First-principles data

1. BaSrSi4 (C2221, #20): HSE06 (remark: doubtful: it includes the strain energy of another functional's geometry) ΔE_mix vs. P4332 BaSi2 and P4332 SrSi2 2.339 meV atom⁻¹